DFT results

At the PBEsol level, AuPd₄In (P3m1, #156) (lattice parameters set to AuAg₄In values) shows a Drude plasma energy (mean over directions) of 4.366 eV, a Drude plasma energy (in the basal plane) of 4.527 eV, a Drude plasma energy (along c) of 4.026 eV, a resistivity times mean free path, ρλ (mean over directions) of 11.43 10⁻¹⁶ Ω m², a resistivity times mean free path, ρλ (in the basal plane) of 9.602 10⁻¹⁶ Ω m² and a resistivity times mean free path, ρλ (along c) of 18.43 10⁻¹⁶ Ω m². According to PBEsol, Fe₇Ga (Fm-3m, #225) (remark: doubtful: the cell isn't fully relaxed; without LO-TO splitting) has a top optical phonon of 353 cm-1.